DFT results

* bare W(110), reaction Ru(EtCp)2 → C14H17Ru* + H* (by C-H scission; Ru(EtCp)2 = bis(ethylcyclopentadienyl)ruthenium) at a full inhibitor layer of trimethoxy(propyl)silane (bound by Si(nPr)(OMe)3 → SiC5H13O2* + CH2O* + ½ H2; 2.0 per nm²), less one molecule per cell,, 1.48 nm² cell: r2SCAN+rVV10 (remark: the reference layer relaxed to a lower form) net Bader charge of the reacting W atom at the TS 0.35 e, net Bader charge of the reacting C atom at the TS -0.41 e, net Bader charge of the reacting H atom at the TS -0.11 e